{"formula": "PdPt2Si3", "sg": "P4mm", "case": "on the lattice of PdNi2Si3", "xc": "PBEsol", "remark": "doubtful", "density of states within about 0.4 eV of the Fermi level [states/eV per atom]": 0.131}